First-principles data

| crystal | space group | system | method | remark | result |
|---|---|---|---|---|---|
| Zr2TaWC4 | P2/m | neutral C vacancy (next to 1 Ta, 2 W and 3 Zr), 32-atom cell, from the pure elements | r2SCAN+SOC | doubtful: it includes the strain energy of another functional's geometry | formation energy E_f 0.39 eV |
| Se3Sn6Te2 | C2 | - | r2SCAN | doubtful: the cell and its end members may not have kept one structure | alloy formation enthalpy from the C2/m parent compounds Sn6Se5 and Sn6Te5 0.407 meV/atom |
| H2Sr2Te(100) slab | I4/mmm | 8.2 Å slab | r2SCAN | - | electron affinity χ 1.55 eV |
| Cu2SiTe3 | Cc | (010) surface, 6.2 Å film | r2SCAN | doubtful: it includes the strain energy of another functional's geometry | surface energy γ 0.29 J/m^2 |
| F6GeKRb | P3m1 | - | PBEsol | - | mass per unit volume 3.826 g/cc; mean NN distance 2.060 Å; a 5.736 Å; unit-cell edge length c 4.740 Å; mean nearest-neighbour (NN) distance of potassium for a coordination number of 12 2.933 Å; mean nearest-neighbour (NN) distance of rubidium for a coordination number of 12 2.942 Å |
| Sc2SeSi(11-20) slab | R-3m | 7.6 Å slab | HSE06 | - | calculated Eg 0.00 eV |
| AlIrRuZr | F-43m | - | PET-OMat-S+D3(BJ) (machine-learned potential) | - | GH 111.8 GPa; Young's modulus (Voigt–Reuss–Hill average) 286.3 GPa; second-order elastic constant C11 375.6 GPa; second-order elastic constant C12 137.8 GPa; second-order elastic constant C44 107.3 GPa; Poisson's ratio (Voigt–Reuss–Hill average) 0.280 |
| Al3As4Ga | Cm | substitutional germanium on the gallium site (site 1 of 2), 1 out of 4 | HSE06 | - | calculated gap between the highest occupied and lowest unoccupied levels 0.000 eV |
| As4BeCdSn2(100) slab | I-4 | 11.6 Å slab | PBEsol | - | surface energy γ 0.74 J/m^2 |
| H2Ra2Te(101) slab | I4/mmm | 8.5 Å slab | HSEsol | - | electron affinity χ 0.69 eV |
| BaCaInZn(110) slab | F-43m | 13.9 Å slab | r2SCAN | - | surface energy γ 0.54 J/m^2 |
| Co4Rh3Ti | Pmm2 | - | r2SCAN | doubtful | mean density of states in a window of roughly ±0.4 eV centred on EF 0.979 states/eV per atom; DOS spin polarization near EF -25.19 %; largest local magnetic moment (spin contribution) 1.976 Bohr magnetons |
| Y2C3N6 | C2/m | - | BEEF-vdW | doubtful: it includes the strain energy of another functional's geometry | enthalpy of formation -0.85 eV atom⁻¹ |
| ScTi4Rh5 | P4/mmm | - | optB88-vdW | - | mean density of states in a window of roughly ±0.4 eV centred on EF 1.112 states/eV per atom |
| Co3Ge2(10-11) slab | R-3m | 16.6 Å slab | PBEsol | - | mean NN distance 2.372 Å; slab thickness d between the centres of the outermost atoms 15.60 Å; shortest interatomic distance d_min 2.343 Å |
| Ti7Nb3Ga3Sb3 | P-62m | Pb substituting for Sb, 1 in 6 | r2SCAN | - | energy of substitution 1.31 eV |